Simulation summary

compound  symmetry  system  method  remark  result
cyclo-CCCHCHCH adsorption structure on Mo(111)  -  -  rev-vdW-DF2  -  sum of net atomic Bader charges over the adsorbate -1.61 e; work function shift on adsorption at 1 adsorbate per 1.2 nm² -0.27 eV; highest-frequency harmonic mode of the adsorbate 3105 cm-1
gaseous Mo((CH3)3CN)2(N(CH3)2)2  -  10 Pa in 100 Pa of N2  unimolecular rate theory on r²SCAN-D4//PBE0-D3(BJ)  the same calculation in ωB97M-V missed its lab check on main-group rates  log10 of the summed rate of all one-step unimolecular decomposition pathways in s⁻¹ at 100 °C -11.9; log10 of the summed rate of all one-step unimolecular decomposition pathways in s⁻¹ at 200 °C -5.2; log10 of the summed rate of all one-step unimolecular decomposition pathways in s⁻¹ at 300 °C -1.6; log10 of the summed rate of all one-step unimolecular decomposition pathways in s⁻¹ at 400 °C 1.5; temperature at which the total single-step unimolecular decomposition rate constant reaches 0.01 s⁻¹ 285 °C
W  No. 229  F at an interstitial site (F_i)  DFT-r2SCAN  -  point-defect relaxation volume from a 216-site supercell calculation 11.6 Å^3; shortest defect–W distance 2.02 Å; QTAIM charge of the F defect atom -0.84 e
an O vacancy in amorphous In-Ga-Zn oxide (In:Ga:Zn = 3:2:1)  -  174-atom sample no. 2  HSE06 (relaxed in HSE06)  a learned potential made the glass; not checked against measurements; the RPA puts such levels lower in energy; corrected for the glass's own relaxation  E_CBM − ε(+2/0), each charge state in its own ground-state site 0.07 eV